At the PET-OMAD-S (machine-learned potential) level, BaMgIn3 [I-4m2] (at 3 gigapascals) shows an atomic volume of 26.6 Å³/atom.
At the PBEsol+D3 level, RbK4CuSb2 [R-3m] shows an atomic volume of 34.1 Å³/atom.